We ran DD-r2SCANH on O5 P1 V1 (P4_2/mbc) and found that its calculated smallest valence-to-conduction band gap at the same k-point is 4.568 eV.

When Li2BeSnSe4 (I-4) (at 1.5 GPa) is calculated with HSE06, the calculated E_g is 2.95 eV.

We ran LDA on the sodium scandium ruthenium oxide Na2ScRuO6 (Fm-3m) and found that its ΔE_f is -2.06 eV atom⁻¹.

When Ti6Co5Ni intermetallic (Immm) is calculated with r2SCAN+rVV10, the average DOS within approximately ±0.4 eV of the Fermi level is 0.713 states/eV per atom, the spin polarisation near the Fermi level is 30.91 % and the maximum site-projected spin moment is 1.425 Bohr magnetons.